Simulation summary

Crystal  Symmetry  Method  Remark  Energy of mixing from CaF2 and ZnF2 in the Fm-3m structure [meV/atom]
CaZn3F8  Pm-3m, #221  DFT-LDA  doubtful: it includes the strain energy of another functional's geometry  31.38